First-principles data

Formula; Space group; Case; Method; Remark; Result
gallium arsenide (GaAs); -; Ag_Ga, in the q = -2 charge state; r²SCAN; "such values missed their lab check, which had only other elements; one k-point can split like atoms by about 0.3 eV"; mean initial-state Ga 2p binding energy shift of 11 atoms at 4.0 Å from the defect centre, relative to the pristine crystal -0.58 eV
amorphous In-Ga mixed oxide with a molar In-to-Ga ratio of 1:2; -; "In atom (bonded to 6 O; 3.18 Å from the defect) at an O vacancy holding one H (charge -1; as H on metal; the missing O was bonded to 2 Ga; nearest metals Ga at 1.4 Å, Ga at 1.7 Å, Ga at 2.6 Å, In at 2.9 Å and In at 3.5 Å)"; r²SCAN; "not checked against measurements; a learned potential made the glass; metals trap two of the electrons, and in HSE06 such forms are almost never as stable as charge +1; without the cell's charged background, about 0.2 eV higher per unit of positive charge; with the core hole its sign may differ"; "initial-state In 1s core-level binding energy shift relative to the In average in the defect-free film -0.65 eV; initial-state indium 1s core-electron binding energy minus that of the same atom without the defect -0.06 eV"
perovskite CaTiO₃ with 2 Ca replaced by Na and 2 Ti by Nb in a supercell of 8 formula units; -; stress-free P1 structure, one SQS configuration, axes of the pseudocubic cell with a ≤ b ≤ c; LDA; not checked against measurements; "unit-cell edge length a 3.784 Å; b-axis length 3.787 Å; lattice parameter c 3.798 Å; V/Z 54.42 Å³"
monoclinic zirconia; P2₁/c; As_O, on O bonded to 4 Zr at 2.21 Å on average, magnetization 1 μB per cell at charge +4 and 0 μB per cell at charge +3; HSE06; "it has rearranged away from the named sites; one charge is never the lowest (negative U); the host also self-traps holes; such barriers missed their lab check, and real ones can be far lower"; "classical hole capture barrier at charge +3 from the configuration coordinate diagram 0.21 eV; Marcus barrier for hole capture in charge state +3 0.18 eV"
amorphous oxide with a metal composition of In:Ga:Zn = 2:1:3; -; "In atom (bonded to 6 O; 3.26 Å from the defect) at an O vacancy holding two H (charge 0; as two H on metals; the missing O was bonded to 4 In; nearest metals In at 2.2 Å, In at 2.3 Å, In at 2.4 Å, In at 2.8 Å and Zn at 3.0 Å)"; LAK on r2SCAN geometries; "such values missed their lab check, which had only other elements; a learned potential made the glass"; indium-115 quadrupolar coupling C_Q 280 MHz
zinc-blende ZnS(110) with a monolayer of H₂S (one per top-layer Zn) that is one-third dissociated to SH and H; -; "C atom (in C2H6S; bonded to 2 H, C and S) of reacted EtSH (bonded to the surface, from which H2S came loose), 0.82 nm⁻² coverage"; HSE06 ΔSCF on r2SCAN+rVV10 geometries; "its lab check passed, but had no case like this; the surface is metastable, as it has a lower form; other products may be lower"; binding energy Eb of the carbon 1s level with respect to the vacuum level of the surface without adsorbates (calibrated to one measured line) 290.48 eV
amorphous HfO2 with 6.7 OH per nm², then modified (added HF: 1.7 per nm²); -; recoil ejection of HfF(OH) from the surface, single-trajectory MD, 10.69 eV recoil of the whole HfF(OH) group along the outward surface normal, 4 Hf-O bonds to the surface, Hf 2.06 Å below the highest atom, 1.19 nm² cell, 0 K, departing fragment including ligands taken along by the kicked atoms and excluding any that broke off; r2SCAN molecular dynamics; "may be off, as the trajectory didn't conserve energy well; a learned potential made the glass"; "sphere-projected magnetic moment of the leaving fragment at 264.75 fs 0.00 μB; sphere-projected magnetic moment of the leaving fragment at 343.86 fs 0.00 μB"
Y- and V-codoped o-HfO₂ (Pca2₁), Y at 6.25% and V at 6.25% of the cation sublattice; -; no applied stress, random alloy modelled by one Hf₂₈Y₂V₂O₆₄ SQS, single-domain, axis convention: 1 the longest axis, 3 parallel to P on the fluorite-referenced branch; LDA; "not checked against measurements; functionals disagree widely"; 33 component of the piezoelectric stress tensor e -2.19 C/m²
Al₀.₇₅Sc₀.₂₅N (wurtzite), Hf content 6.25% of cation sites, compensating cation vacancies 2.08% of cation sites; -; (0001) epitaxial film, biaxial strain of -1%, alloy modelled by one Al₃₂Sc₁₂Hf₃N₄₈ SQS, spatially uniform P reversal passing through hexagonal BN-like layers; LDA; "the same calculation in r2SCAN+rVV10 missed its lab check; real films switch at far lower fields"; "intrinsic Ec from the steepest slope of the path (forward) 21.0 MV/cm; ideal coercive field from the steepest point of the switching energy profile, backward 20.5 MV/cm"
TiN; Fm-3m; cleavage through a sheet of Nb on Ti sites in the (100) plane, 2.79 Nb per nm² or 1 per 4 primitive cells of the plane, neutral cell, cut between atomic planes 2.12 Å apart, with Ti and N outermost on both sides; PBEsol on rescaled r2SCAN geometries; not checked against measurements; "change in relaxed work of separation per Nb atom (bulk-to-surface segregation energy, negative if embrittling) -0.19 eV; relative change in relaxed W_sep vs. the pure crystal -2.9 %; relaxed work of separation W_sep (both surfaces combined) 2.89 J m⁻²"
bare Cu(100); -; band of the symmetric Si-C stretch of CH3 bonded to Si (one mode per cell) at the reacting site after the step SiMe3(NMe2) → SiMe3* + NMe2*, 1.0 nm² cell; PBEsol; "such values missed their lab check in r2SCAN+rVV10; the product may have lower forms"; harmonic normal-mode frequency 593 cm⁻¹
ordered In₀.₁₂₅Al₀.₈₇₅N; Cm; Re_In, chemically ordered alloy; r²SCAN; -; "d_min(Re–N), q = +4 1.83 Å; distance of the Re atom from the lattice site, charge +4 0.05 Å; d_min(Re–N), q = +3 1.87 Å; distance of the Re atom from the lattice site, charge +3 0.06 Å; d_min(Re–N), q = +2 1.92 Å; distance of the Re atom from the lattice site, charge +2 0.07 Å"
rutile GeO2 (P42/mnm) with Sb on 2.08% of the Ge sites (7.5×10²⁰ cm⁻³); -; periodic array of neutral dopants, at the undoped r2SCAN lattice, no spin-orbit coupling; r²SCAN; the same calculation in HSE06 missed its lab check; "calculated bandgap shift of the undoped host with the same number of added electrons and a uniform compensating background 0.001 eV; optical bandgap increase of the undoped host with as many excess electrons in a homogeneous neutralizing background 1.050 eV; m*_opt (undoped host + jellium, same electron concentration) 0.412 m0; bare free-carrier plasmon energy of the impurity-free host with the same number of added electrons in jellium 1.58 eV"
low-density a-SiO₂ with one extra Mo atom; -; net charge 0, mean of the cells; DD-PBE0 on r2SCAN geometries; "not checked against measurements; the glass is a bond-switching model; an electronic state is unsure"; overall barrier to travel 10 Å from the most stable position 2.23 eV
Si dangling bond (backed by two O and one Si) with added CH3 near the interface of SiO2 on Si(001) (model 2); -; distance from interface 1 into the amorphous SiO₂: 0.9 Å; r²SCAN; "one site in one model; the defect moves or rebonds away from this site; the site was built around H, so may be tight; a lower structure may be missing; its depth differs with its charge; not checked against measurements"; "passivation reaction energy (negative if exothermic) exchanging atoms with graphite and H2 molecules (Fermi level at mid-gap of Si) -1.18 eV; passivation reaction energy ΔEr (products minus reactants, CH₄ source, 1/2 H₂ by-product, EF at mid-gap of Si) 0.06 eV"
wurtzite AlN; P63mc; Co on Al's site, net spin 3 μB at charge -1 and 2 μB at charge -2; HSE06; such values missed their lab check; "ΔE_rel at q = -1, initial geometry q = -2 0.68 eV; S (q = -1, from the q = -2 geometry) 9.4; ħΩ (charge -1, -1/-2 configuration coordinate) 64 meV; ΔE_rel at q = -2, initial geometry q = -1 0.62 eV; S (q = -2, from the q = -1 geometry) 9.2; ħΩ (charge -2, -1/-2 configuration coordinate) 57 meV"
the aqueous cleavage of the Si-H bond of Si(SiH3)2(OH)-H (a cluster model of silicon) by water (helped by NH3); -; 3 further explicit waters, etchant at 1 mol/L, an alternative to the lowest path found, associative path; ωB97M-V/C-PCM//B3LYP-D4; this method missed its lab check; free energy of activation ΔG_act (25 °C, max. rise from reactants or any prior minimum) 76.5 kJ/mol
the reaction CoCl2* → CoCl* + Cl* on Co/Si-terminated CoSi(100) precovered with 20.5 Co per nm²; -; 1.17 nm² cell; harmonic transition-state theory on r2SCAN+rVV10//rev-vdW-DF2; "the same calculation in rev-vdW-DF2 missed its lab check on clean surfaces' barriers; the energy of spin polarization is rev-vdW-DF2's; the slab's lower magnetic state isn't used; may be off by tenths of an eV, from the treatment of spin"; log10 kb (s⁻¹ per site, unit coverages) at 300 °C 12.7
V_O near the a-La₂O₃/a-SiO₂ interface; -; at a depth of 6.0 Å in amorphous SiO₂ from interface 1, 2-fold coordinated by Si; TASK; "one site in one model; the same calculation in HSE06 missed its lab check"; "Hubbard U of the defect level, U_eff, with q = +1 as the middle charge state -0.20 eV; Hubbard U of the defect level, U_eff, with q = 0 as the middle charge state 6.31 eV; Hubbard U of the defect level, U_eff, with q = -1 as the middle charge state -1.92 eV"
O vacancy close to the GaAs(110)/HfO₂ interface; -; 0.8 Å into the amorphous HfO2 from interface 1, the upper (110) face of GaAs against HfO2, at a site bonded to 1 Ga + 2 Hf; HSE06; "one site in one model; this method missed its lab check"; isotropic HFCC (69Ga) of the atom with the largest spin population, charge state +1 317.7 MHz
hydroxyl-terminated α-Al₂O₃(0001) (15.3 μ-OH/nm²); -; "band of the bend of CH bonded to two C (the 7th highest in wavenumber of 9 such; one mode per cell) at the reacting site after the step O-H* + SiPh(OMe)3 → O-SiPh(OMe)2* + MeOH, in-plane cell area of 1.4 nm²"; PBEsol; "not checked against measurements; the product may have lower forms"; per-cell infrared absorption intensity for light polarized normal to the surface 0.5 km/mol
S in-diffusion saddle point for the Si termination of Mo₃Si(110); -; 1.5 sulfur atoms nm⁻², on the path linking the energetically preferred shallow (≤ 2.15 Å) and deeper (2.15–4.3 Å) subsurface positions; rev-vdW-DF2; -; "maximum host-atom displacement Δr_max 0.72 Å; strain energy in the host matrix 4.43 eV"
adsorbed O₂ on Ru(0001) with preadsorbed CO at 5.9 per nm²; -; in-plane cell area 1.02 nm²; optB88-vdW//rev-vdW-DF2; "the same calculation in rev-vdW-DF2 missed its lab check on clean surfaces; an adsorbed state may be short-lived"; adsorption energy E_ads (negative = bound) -2.28 eV
amorphous Ga-Zn oxide (Ga:Zn = 1:5); -; "Zn atom (bonded to 4 O; 3.71 Å from the defect) at an O vacancy holding one H (charge -1; as H on metal; the missing O was bonded to 2 Ga and 1 Zn; nearest metals Ga at 1.4 Å, Ga at 1.6 Å, Zn at 1.7 Å, Zn at 3.2 Å and Zn at 3.3 Å)"; LAK on r2SCAN geometries; "such values missed their lab check; a learned potential made the glass; it may ionize in a larger cell; metals trap two of the electrons, and in HSE06 such forms are almost never as stable as charge +1"; C_Q(⁶⁷Zn) -24.4 MHz